Calculated properties

hexagonal Zr(0001)/trigonal BaMg2Bi2(0001) interface by r2SCAN+rVV10 (remark: this method failed a lab check: work of separation) => work of interfacial separation 1.64 J/m²
trigonal CaMg2Sb2(10-11)/monoclinic Ca3V2O8(100) interface by r2SCAN+rVV10 => work of interfacial separation 0.868 J/m², minimum distance across the interface d_min 1.99 Å, interface dipole potential step ΔV 0.612 eV
cubic CoAl(110)/hexagonal CdS(11-20) interface by r2SCAN+rVV10 => minimum distance across the interface d_min 2.25 Å, interface dipole potential step ΔV 0.643 eV
antifluorite Na2O(111)/hexagonal WSe2(0001) junction, fit 2 by r2SCAN+rVV10 with HSE06 band edges => valence band step from WSe2 to Na2O 0.333 eV, conduction band step from WSe2 to Na2O 2.51 eV
amorphous Al2Hf2O7 on 4H-SiC by DFT-r2SCAN (remark: a learned potential made the glass) => density of the dielectric 6.54 g/cm3, high-frequency dielectric constant of the insulator 3.52
Fm-3m HfN(100) on Pnma BiCuS2(001) by r2SCAN+rVV10 (remark: this method failed a lab check: work of separation) => work of interfacial separation 1.97 J/m²
cubic LaSe(100)/cubic GeTe(100) by r2SCAN+rVV10 with HSE06 band edges (remark: this method failed a lab check: a barrier's change between two metals on one substrate) => n-type Schottky barrier height -0.0429 eV, p-type Schottky barrier height 0.324 eV
monoclinic HfS3(001)/wolframite NiWO4(120) junction by r2SCAN+rVV10 with HSE06 band edges => valence band step from NiWO4 to HfS3 0.943 eV, conduction band step from NiWO4 to HfS3 -1.01 eV
bcc Nb(110)/tetragonal Ti2N(110) interface by r2SCAN+rVV10 => work of interfacial separation 3.74 J/m², minimum distance across the interface d_min 2.19 Å, Φ(Nb) − Φ(Ti2N) 0.997 eV
orthorhombic NiGe(101)/rhombohedral TlSbTe2(10-14) interface by r2SCAN+rVV10 (remark: this method failed a lab check: work of separation) => work of interfacial separation 1.37 J/m²
Pnnm CuSe2(010) on I-42m Cu2ZnGeS4(001) by r2SCAN+rVV10 (remark: this method failed a lab check: work of separation) => work of interfacial separation 0.506 J/m²
Pm-3m YPt3(100) on I4/mmm Ba3In2O6(001) by r2SCAN+rVV10 => minimum distance across the interface d_min 2.15 Å, interface dipole potential step ΔV 1.31 eV
cubic CrN(100)/cubic GaAs(110) junction by r2SCAN+rVV10 with HSE06 band edges => valence band step from GaAs to CrN -0.361 eV, conduction band step from GaAs to CrN -0.0484 eV
cubic FeCo(110)/cubic AlP(110) interface by r2SCAN+rVV10 (remark: this method failed a lab check: work of separation) => work of interfacial separation 2.72 J/m²
fcc Pt(111)/orthorhombic SrSn(010) interface by r2SCAN+rVV10 => work of interfacial separation 2.47 J/m², minimum distance across the interface d_min 2.69 Å, Φ(Pt) − Φ(SrSn) 3.65 eV
TiSi2(010) (Cmcm)/cubic LaSn3(100) interface by r2SCAN+rVV10 => work of interfacial separation 2.20 J/m², minimum distance across the interface d_min 2.70 Å, Φ(TiSi2) − Φ(LaSn3) -0.828 eV
hexagonal MgTe(10-10)/X1-La2SiO5(100) interface by r2SCAN+rVV10 => work of interfacial separation 1.14 J/m², minimum distance across the interface d_min 1.95 Å, interface dipole potential step ΔV 2.92 eV
bcc Li(100)/cubic SrPd2(100) interface, fit 3 by r2SCAN+rVV10 => work of interfacial separation 1.90 J/m², minimum distance across the interface d_min 2.39 Å, Φ(Li) − Φ(SrPd2) -0.793 eV
Im-3m Li(100) on Cmcm TiSi2(010) by r2SCAN+rVV10 => minimum distance across the interface d_min 2.57 Å, Φ(Li) − Φ(TiSi2) -2.32 eV
fcc Pt(100)/orthorhombic Ba3P4(110) interface, fit 3 by r2SCAN+rVV10 (remark: this method failed a lab check: work of separation) => work of interfacial separation 2.67 J/m²
cubic IrP3(100)/cubic Ge(100) interface by r2SCAN+rVV10 => work of interfacial separation 1.94 J/m², minimum distance across the interface d_min 2.35 Å, interface dipole potential step ΔV 1.05 eV
Pm-3m NiAl(110) on P63/mmc Pr(0001) by r2SCAN+rVV10 => work of interfacial separation 2.69 J/m², minimum distance across the interface d_min 2.75 Å, Φ(NiAl) − Φ(Pr) 1.56 eV
tetragonal WO3(001)/orthorhombic AlGaN2(100) [wurtzite (11-20)] interface by r2SCAN+rVV10 => work of interfacial separation 0.893 J/m², minimum distance across the interface d_min 1.85 Å, interface dipole potential step ΔV 0.286 eV
Fm-3m CoSi2(111) on R-3m Bi(0001) by r2SCAN+rVV10 => work of interfacial separation 0.806 J/m², minimum distance across the interface d_min 2.74 Å, Φ(CoSi2) − Φ(Bi) 1.08 eV